r2SCAN+SOC gives ScTi3Ag4 (space group I4mm) (lattice fixed to that of Zr3ScAg4) a DOS within ~0.2 eV of E_F of 0.761 states/eV per atom.
LAK gives CaCu5-type SrPt5 ((10-10) biaxial strain, ε = +1.2%) a DOS within ~0.2 eV of E_F of 0.576 states/eV per atom.
AK13 gives CsRbAuP (space group P21/m) a direction-averaged hole mass m_h (harmonic mean) of 1.822 m_0.
HSE06+BSE predicts that RbSnAlF6 (space group P1) (lattice fixed to that of CsSnAlF6) has an E_b^exc of the direct-exciton ground state of 1.591 eV, an E_opt (first bright exciton) of 4.423 eV and an index of refraction n at a wavelength of 589 nm accounting for electron-hole attraction of 1.692.
HSE06 gives Au3BiTe4 (space group C2/m) (lattice fixed to that of Ag3BiTe4) a DOS within ~0.2 eV of E_F of 0.224 states/eV per atom.
HSE03 predicts that Si5CGe4 (space group I-4m2) has a theoretical energy gap of 0.0 eV.
PBEsol gives CaAs2O6 (space group P-31m) a formation enthalpy of -1.8 eV atom⁻¹.
LDA gives Ga3Al3P2Sb4 (space group P3m1) (-0.75% uniaxial deformation along [11-20]) a strain-induced change in total energy of 0.350 meV per atom and a uniaxial stress (tension positive) of -0.624 GPa.
HSE06 gives BaMgSbH (space group P3m1) a theoretical energy gap of 2.3 eV.
LDA gives CdGaSn2 (space group P4/mmm) a formation enthalpy of 0.1 eV atom⁻¹.
r2SCAN+D3(BJ)-ATM predicts that Ag2SiS3 (space group Cmc21) has a volume per atom of 21 Å^3/atom.
LDA gives CuAl3As2Se2 (space group P-4m2) a B_0 of 78 GPa.
TM predicts that Cs2YLuS4 (space group P-3m1) has a volume per atom of 28 Å^3/atom.
r2SCAN predicts that SnSi3 (space group Cmcm) has a volume per atom of 23 Å^3/atom.
PET-OMat-S (machine-learned potential) gives Ba6Sn2PbGe3 (space group C2) a formation enthalpy of -0.6 eV atom⁻¹.
LDA predicts that ZnCN2 (space group R-3m) (remark: doubtful) has a direction-averaged hole mass m_h (harmonic mean) of 0.895 m_0.
MS-PBEl predicts that Pb2SiGe3 (space group P3m1) has a volume per atom of 29 Å^3/atom.
PBEsol predicts that HfTaNi4Si4 (space group Cmmm) (at 20 GPa) (remark: without LO-TO splitting) has a highest optical phonon frequency at Γ of 623 1/cm.
HSE06 predicts that Mg2SnGeN4 (space group Pmn21) (-1% uniaxial deformation along [100]) has a volume per atom of 13 Å^3/atom.
r2SCAN+rVV10 gives CuFe2IO6 (space group R3) a volume per atom of 11 Å^3/atom.
PBEsol+SOC predicts that LaMnBiO6 (space group P312) (remark: not the ground state) has a largest local magnetic moment (spin contribution) of 2.647 Bohr magnetons and a largest single-atom μ_orb (magnitude) of 0.025 Bohr magnetons.
SG4 gives Ba2HfS2Se2 (space group I4/mmm) a theoretical energy gap of 0.5 eV.
PBEsol gives NaInHfF6 (space group P312) an elastic Debye temperature θ_D of 168.8 K.
r2SCAN gives Ba3W2N6 (space group I4/mmm) (remark: without LO-TO splitting) a highest optical phonon frequency at Γ of 872 1/cm.
PBEsol predicts that EuOH (space group R-3m) has a net magnetization of 2.0 μB per atom.
r2SCAN+D3(BJ) predicts that HfSn2SSe5 (space group P3m1) has an a-axis lattice constant of 3.777 Å, a c-axis lattice parameter of 18.58 Å, a mass density of 6.098 g/cm3 and an average distance from each atom to its closest neighbor of 2.666 Å.
HSE06 gives MnAl (space group P4/mmm) (under an applied pressure of 15 GPa) (remark: doubtful: the cells may differ in a second way, such as a distortion that only some of them made, so their differences needn't come from the stated change; without LO-TO splitting) a highest optical phonon frequency at Γ of 348 1/cm.
rVV10 gives MoSbBi (space group I4/mmm) ((001) biaxial strain, ε = +1.5%) a strain-induced change in total energy of 3.552 meV per atom and a direction-averaged in-plane stress σ_ip (positive for tension) of 1.475 GPa.
PET-OMat-S (machine-learned potential) predicts that InAlB2P4 (space group Pmm2) (under an applied pressure of 2.5 GPa) has a volume per atom of 17 Å^3/atom.
r2SCAN+D3(BJ) gives B2NP (space group P-4m2) a CBM effective mass of 0.32 m_0.
PET-MAD-S 1.6 (machine-learned potential) gives PbZn5S4Te2 (space group Cm) a B_0 of 48 GPa.
vdW-DF2 gives CdZr2N (space group R3m) a formation enthalpy of -0.9 eV atom⁻¹.